DFT results

[EV93] orthorhombic ordered AlSb0.5As0.5 (Cmmm, orthorhombic), m/n superlattice, m = 1, n = 1: imaginary part of the refractive index at 193 nm = 2.509, polarization-averaged long-wavelength refractive index = 3.050